First-principles data

amorphous In-Ga-Zn oxide (In:Ga:Zn = 1:4:1), Ga atom (neighbours O at 1.89, 1.93, 2.02 and 2.05 Å; H at 1.56 Å; nearest metal Ga at 3.01 Å; 1.56 Å from the defect) at interstitial H (charge -1; as H on metal; nearest metals Ga at 1.6 Å, Zn at 2.7 Å, Ga at 3.1 Å, Ga at 3.2 Å and Zn at 3.3 Å)
functional: DFT (r2SCAN)
remark: not checked against measurements; a learned potential made the glass; usually not the lowest form at this charge; without the cell's charged background, about 0.2 eV higher per unit of positive charge; with the core hole its sign may differ
initial-state Ga 1s core-level binding energy shift relative to the Ga average in the defect-free film: -0.63 eV
initial-state contribution to the Ga 1s binding energy shift, referenced to the same atom with no defect present: -0.78 eV

amorphous indium gallium oxide with an atomic In:Ga ratio of 1:5, Ga atom (bonded to 5 O; 3.71 Å from the defect) at interstitial H (charge -1; as a hydroxyl; nearest metals Ga at 2.3 Å, Ga at 2.8 Å, Ga at 2.8 Å, Ga at 2.8 Å and Ga at 3.2 Å)
functional: DFT (r2SCAN)
remark: not checked against measurements; a learned potential made the glass; the structure isn't a minimum in HSE06; metals trap two of the electrons, and in HSE06 such forms are almost never as stable as charge +1; without the cell's charged background, about 0.2 eV higher per unit of positive charge; with the core hole its sign may differ
initial-state Ga 1s core-level binding energy shift relative to the Ga average in the defect-free film: -0.47 eV
initial-state contribution to the Ga 1s binding energy shift, referenced to the same atom with no defect present: -0.12 eV

amorphous Ga-Zn oxide (Ga:Zn = 2:1), Ga atom (bonded to 4 O; 3.66 Å from the defect) at an O vacancy (charge 0; the missing O was bonded to 2 Ga and 1 Zn; nearest metals Ga at 1.4 Å, Ga at 1.5 Å, Zn at 2.1 Å, Zn at 3.1 Å and Ga at 3.1 Å)
functional: DFT (r2SCAN)
remark: not checked against measurements; a learned potential made the glass; with the core hole its sign may differ
initial-state Ga 1s core-level binding energy shift relative to the Ga average in the defect-free film: 0.17 eV
initial-state contribution to the Ga 1s binding energy shift, referenced to the same atom with no defect present: -0.04 eV

amorphous gallium zinc oxide with an atomic Ga:Zn ratio of 5:1, Ga atom (bonded to 5 O; 3.59 Å from the defect) at an O vacancy holding two H (charge 0; as two H on metals; the missing O was bonded to 3 Ga; nearest metals Ga at 1.9 Å, Ga at 2.1 Å, Ga at 2.6 Å, Ga at 3.0 Å and Ga at 3.4 Å)
functional: DFT (r2SCAN)
remark: not checked against measurements; a learned potential made the glass; with the core hole its sign may differ
initial-state Ga 1s core-level binding energy shift relative to the Ga average in the defect-free film: -0.37 eV
initial-state contribution to the Ga 1s binding energy shift, referenced to the same atom with no defect present: -0.06 eV

amorphous oxide with a metal composition of In:Ga:Zn = 2:3:1, Ga atom (bonded to 4 O; 2.77 Å from the defect) at interstitial H (charge -1; as H on metal; nearest metals Ga at 1.7 Å, In at 1.9 Å, Ga at 2.8 Å, Ga at 3.0 Å and Ga at 3.0 Å)
functional: DFT (r2SCAN)
remark: not checked against measurements; a learned potential made the glass; usually not the lowest form at this charge; without the cell's charged background, about 0.2 eV higher per unit of positive charge; with the core hole its sign may differ
initial-state Ga 1s core-level binding energy shift relative to the Ga average in the defect-free film: 0.32 eV
initial-state contribution to the Ga 1s binding energy shift, referenced to the same atom with no defect present: 0.25 eV

amorphous indium gallium oxide with an atomic In:Ga ratio of 2:1, Ga atom (bonded to 5 O; 3.35 Å from the defect) at an O vacancy (charge +2; the missing O was bonded to 4 In; nearest metals In at 2.1 Å, In at 2.2 Å, In at 2.4 Å, In at 2.7 Å and In at 3.2 Å)
functional: DFT (r2SCAN)
remark: not checked against measurements; a learned potential made the glass; without the cell's charged background, about 0.2 eV higher per unit of positive charge; with the core hole its sign may differ
initial-state Ga 1s core-level binding energy shift relative to the Ga average in the defect-free film: 0.10 eV
initial-state contribution to the Ga 1s binding energy shift, referenced to the same atom with no defect present: 0.06 eV

amorphous oxide with a metal composition of In:Ga:Zn = 2:1:2, Ga atom (bonded to 5 O; 3.64 Å from the defect) at interstitial H (charge -1; as H on metal; nearest metals Zn at 1.6 Å, In at 1.9 Å, Ga at 3.4 Å, Zn at 3.5 Å and Zn at 3.5 Å)
functional: DFT (r2SCAN)
remark: not checked against measurements; a learned potential made the glass; usually not the lowest form at this charge; without the cell's charged background, about 0.2 eV higher per unit of positive charge; with the core hole its sign may differ
initial-state Ga 1s core-level binding energy shift relative to the Ga average in the defect-free film: 0.09 eV
initial-state contribution to the Ga 1s binding energy shift, referenced to the same atom with no defect present: 0.13 eV

amorphous gallium zinc oxide with an atomic Ga:Zn ratio of 1:2, Ga atom (bonded to 4 O; 2.80 Å from the defect) at an O vacancy holding one H (charge -1; as H on metal; the missing O was bonded to 1 Ga and 2 Zn; nearest metals Zn at 1.3 Å, Zn at 2.0 Å, Ga at 2.7 Å, Ga at 3.2 Å and Ga at 3.4 Å)
functional: DFT (r2SCAN)
remark: not checked against measurements; a learned potential made the glass; metals trap two of the electrons, and in HSE06 such forms are almost never as stable as charge +1; without the cell's charged background, about 0.2 eV higher per unit of positive charge; with the core hole its sign may differ
initial-state Ga 1s core-level binding energy shift relative to the Ga average in the defect-free film: 0.37 eV
initial-state contribution to the Ga 1s binding energy shift, referenced to the same atom with no defect present: -0.10 eV

amorphous indium gallium oxide with an atomic In:Ga ratio of 1:2, Ga atom (bonded to 4 O; 3.39 Å from the defect) at interstitial H (charge -1; as a hydroxyl; nearest metals Ga at 2.5 Å, Ga at 2.6 Å, In at 2.6 Å, Ga at 2.8 Å and In at 2.8 Å)
functional: DFT (r2SCAN)
remark: not checked against measurements; a learned potential made the glass; metals trap two of the electrons, and in HSE06 such forms are almost never as stable as charge +1; includes a lasting rearrangement of the glass; without the cell's charged background, about 0.2 eV higher per unit of positive charge; with the core hole its sign may differ
initial-state Ga 1s core-level binding energy shift relative to the Ga average in the defect-free film: 0.10 eV
initial-state contribution to the Ga 1s binding energy shift, referenced to the same atom with no defect present: 0.00 eV

amorphous gallium zinc oxide with an atomic Ga:Zn ratio of 1:1, Ga atom (bonded to 4 O; 2.64 Å from the defect) at interstitial H (charge +1; as a hydroxyl; nearest metals Zn at 2.2 Å, Ga at 2.3 Å, Zn at 2.4 Å, Zn at 2.6 Å and Ga at 2.6 Å)
functional: DFT (r2SCAN)
remark: not checked against measurements; a learned potential made the glass; without the cell's charged background, about 0.2 eV higher per unit of positive charge; with the core hole its sign may differ
initial-state Ga 1s core-level binding energy shift relative to the Ga average in the defect-free film: 0.20 eV
initial-state contribution to the Ga 1s binding energy shift, referenced to the same atom with no defect present: -0.02 eV

amorphous gallium zinc oxide with an atomic Ga:Zn ratio of 1:5, Ga atom (neighbours O at 1.82, 1.87 and 1.89 Å; H at 1.61 Å; nearest metal Ga at 2.75 Å; 1.61 Å from the defect) at an O vacancy holding one H (charge +1; as H on metal; the missing O was bonded to 1 Ga and 3 Zn; nearest metals Ga at 1.8 Å, Zn at 2.1 Å, Zn at 2.6 Å, Zn at 2.8 Å and Ga at 3.2 Å)
functional: DFT (r2SCAN)
remark: not checked against measurements; a learned potential made the glass; without the cell's charged background, about 0.2 eV higher per unit of positive charge; with the core hole its sign may differ
initial-state Ga 1s core-level binding energy shift relative to the Ga average in the defect-free film: 0.77 eV
initial-state contribution to the Ga 1s binding energy shift, referenced to the same atom with no defect present: 0.56 eV

a-InGaZnO$_4$ (low density, 5.53 g/cc), Ga atom (bonded to 4 O; 3.01 Å from the defect) at an O vacancy with one H 2.5 Å away (charge -1; as H on metal; the missing O was bonded to 4 In; the metals nearest to the vacant site are In at 1.9 Å, In at 2.0 Å, In at 2.5 Å, In at 2.7 Å and Ga at 3.6 Å)
functional: DFT (r2SCAN)
remark: not checked against measurements; a learned potential made the glass; metals trap two of the electrons, and in HSE06 such forms are almost never as stable as charge +1; includes a lasting rearrangement of the glass; without the cell's charged background, about 0.2 eV higher per unit of positive charge; with the core hole its sign may differ
initial-state Ga 1s core-level binding energy shift relative to the Ga average in the defect-free film: -0.08 eV
initial-state contribution to the Ga 1s binding energy shift, referenced to the same atom with no defect present: -0.19 eV

amorphous In-Ga oxide (In:Ga = 1:1), Ga atom (bonded to 5 O; 3.64 Å from the defect) at interstitial H (charge -1; as H on metal; nearest metals Ga at 1.5 Å, Ga at 2.6 Å, Ga at 2.9 Å, In at 2.9 Å and Ga at 3.0 Å)
functional: DFT (r2SCAN)
remark: not checked against measurements; a learned potential made the glass; usually not the lowest form at this charge; includes a lasting rearrangement of the glass; without the cell's charged background, about 0.2 eV higher per unit of positive charge; with the core hole its sign may differ
initial-state Ga 1s core-level binding energy shift relative to the Ga average in the defect-free film: -0.19 eV
initial-state contribution to the Ga 1s binding energy shift, referenced to the same atom with no defect present: -0.08 eV

amorphous oxide with a metal composition of In:Ga:Zn = 1:2:1, Ga atom (bonded to 5 O; 3.72 Å from the defect) at an O vacancy holding one H (charge -1; as H on metal; the missing O was bonded to 2 Ga and 1 Zn; nearest metals Ga at 1.4 Å, Ga at 2.1 Å, Zn at 2.6 Å, Ga at 2.9 Å and Ga at 3.1 Å)
functional: DFT (r2SCAN)
remark: not checked against measurements; a learned potential made the glass; it may ionize in a larger cell; metals trap two of the electrons, and in HSE06 such forms are almost never as stable as charge +1; without the cell's charged background, about 0.2 eV higher per unit of positive charge; with the core hole its sign may differ
initial-state Ga 1s core-level binding energy shift relative to the Ga average in the defect-free film: -0.18 eV
initial-state contribution to the Ga 1s binding energy shift, referenced to the same atom with no defect present: -0.03 eV

amorphous oxide with a metal composition of In:Ga:Zn = 3:1:1, Ga atom (bonded to 5 O; to 6 O without the defect; 3.57 Å from the defect) at interstitial H (charge -1; as H on metal; nearest metals In at 1.8 Å, In at 2.2 Å, In at 2.8 Å, Ga at 3.6 Å and In at 3.6 Å)
functional: DFT (r2SCAN)
remark: not checked against measurements; a learned potential made the glass; the structure isn't a minimum in HSE06; usually not the lowest form at this charge; includes a lasting rearrangement of the glass; without the cell's charged background, about 0.2 eV higher per unit of positive charge; with the core hole its sign may differ
initial-state Ga 1s core-level binding energy shift relative to the Ga average in the defect-free film: -0.47 eV
initial-state contribution to the Ga 1s binding energy shift, referenced to the same atom with no defect present: -0.15 eV

amorphous oxide with a metal composition of In:Ga:Zn = 1:3:2, Ga atom (bonded to 5 O; 2.30 Å from the defect) at an O vacancy holding two H (charge 0; as two H on metals; the missing O was bonded to 1 Ga and 3 Zn; nearest metals Zn at 1.7 Å, Zn at 2.0 Å, Ga at 2.3 Å, Zn at 2.9 Å and Ga at 3.2 Å)
functional: DFT (r2SCAN)
remark: not checked against measurements; a learned potential made the glass; with the core hole its sign may differ
initial-state Ga 1s core-level binding energy shift relative to the Ga average in the defect-free film: 0.30 eV
initial-state contribution to the Ga 1s binding energy shift, referenced to the same atom with no defect present: 0.51 eV

amorphous oxide with a metal composition of In:Ga:Zn = 1:3:6, Ga atom (bonded to 4 O; 2.92 Å from the defect) at an O vacancy holding one H (charge -1; as H on metal; the missing O was bonded to 1 In, 1 Ga and 2 Zn; nearest metals Zn at 1.6 Å, Zn at 1.8 Å, Ga at 2.2 Å, In at 2.3 Å and Zn at 2.6 Å)
functional: DFT (r2SCAN)
remark: not checked against measurements; a learned potential made the glass; it may ionize in a larger cell; metals trap two of the electrons, and in HSE06 such forms are almost never as stable as charge +1; without the cell's charged background, about 0.2 eV higher per unit of positive charge; with the core hole its sign may differ
initial-state Ga 1s core-level binding energy shift relative to the Ga average in the defect-free film: 0.02 eV
initial-state contribution to the Ga 1s binding energy shift, referenced to the same atom with no defect present: -0.09 eV

amorphous Ga2O3, Ga atom (bonded to 5 O; 3.28 Å from the defect) at an O vacancy holding one H (charge -1; as H on metal; the missing O was bonded to 3 Ga; nearest metals Ga at 1.7 Å, Ga at 1.7 Å, Ga at 2.0 Å, Ga at 3.3 Å and Ga at 3.3 Å)
functional: DFT (r2SCAN)
remark: not checked against measurements; a learned potential made the glass; metals trap two of the electrons; without the cell's charged background, about 0.2 eV higher per unit of positive charge; with the core hole its sign may differ
initial-state Ga 1s core-level binding energy shift relative to the Ga average in the defect-free film: 0.03 eV
initial-state contribution to the Ga 1s binding energy shift, referenced to the same atom with no defect present: 0.01 eV

amorphous In-Ga-Zn oxide (In:Ga:Zn = 1:1:2), Ga atom (bonded to 4 O; 3.39 Å from the defect) at interstitial H (charge -1; as H on metal; nearest metals Zn at 1.7 Å, In at 2.0 Å, In at 2.8 Å, Zn at 3.1 Å and Ga at 3.4 Å)
functional: DFT (r2SCAN)
remark: not checked against measurements; a learned potential made the glass; usually not the lowest form at this charge; without the cell's charged background, about 0.2 eV higher per unit of positive charge; with the core hole its sign may differ
initial-state Ga 1s core-level binding energy shift relative to the Ga average in the defect-free film: -0.40 eV
initial-state contribution to the Ga 1s binding energy shift, referenced to the same atom with no defect present: -0.01 eV